We ran MACE-MPA-0 (machine-learned potential) on Bi4Sb4Te11Se [Pm, monoclinic] (remark: doubtful: it includes the strain energy of another functional's geometry) and found that its energy of mixing from BiSbTe3 and BiSbSe3 in the C2/m structure is 6.575 meV/atom.